Simulation summary

LAK run on V2Ir3Al in P4/mmm finished: formation enthalpy = -0.77 eV per atom
LDA run on MnIr8 in I4/mmm finished: net magnetic moment μ = 0.13 μ_B/atom
r²SCAN run on Mg2ScPd2 in C2/m finished: cell volume per atom = 17.6 Å³/atom
r2SCAN50 run on AlB2PAs2 in Imm2, at a pressure of 5 GPa finished: calculated min. direct gap = 4.277 eV
PBEsol run on K2GeMoN4 in I-4 (remark: without LO-TO splitting) finished: highest phonon wavenumber at q = 0 (without LO–TO splitting) = 1008 cm^-1
PBEsol run on YAlF6 in Fm-3m finished: ν_VRH = 0.308, polycrystalline longitudinal sound velocity = 7.146 km/s, isotropic aggregate V_S = 3.761 km/s, Debye temperature from elastic wave velocities = 500.3 K
GW (G0W0@HSE06) run on BaAu2SiTe3Se in P1, uniaxial [100] strain of +1.6%, laterally clamped finished: calculated min. direct gap = 1.734 eV
r²SCAN run on CsNS3 in R3m, lattice fixed to that of FrNS3 finished: calculated energy band gap = 0.00 eV
MACE-MPA-0+D3(BJ) (machine-learned potential) run on BiSbTe2I2 in Pm finished: formation enthalpy = -0.47 eV per atom
DD-RSH-CAM run on CrCdAlF6 in P312, lattice fixed to that of CrCdInF6 finished: net magnetic moment μ = 0.33 μ_B/atom
LDA run on ordered Mg0.2Cd0.8S0.4Se0.6 in R3m, uniaxial strain ε = -3% along [0001] finished: cell volume per atom = 25.6 Å³/atom
PBEsol run on BaCu2O3 in Cmmm finished: near-Fermi-level density of states (DOS, window half-width ≈ 0.4 eV) = 0.300 states/eV per atom
r²SCAN run on LaRh2Pt3 in Cmmm finished: near-Fermi-level density of states (DOS, window half-width ≈ 0.4 eV) = 0.733 states/eV per atom
B3LYP run on Zn3Se2Te in Imm2 finished: calculated energy band gap = 2.01 eV
PBEsol run on La2PtMgN in P4/mmm finished: C33 = 167.2 GPa, C44 = 44.86 GPa, ν_VRH = 0.282, polycrystalline longitudinal sound velocity = 4.361 km/s, isotropic aggregate V_S = 2.401 km/s, Debye temperature from elastic wave velocities = 289.7 K
HSE06 run on ordered In0.75Ga0.25Te0.25S0.75 in Pm finished: calculated energy band gap = 1.80 eV